(102)-oriented tetragonal LiGaS2 surface [I-42d] / r2SCAN+rVV10 / E_surf 0.7 J/m²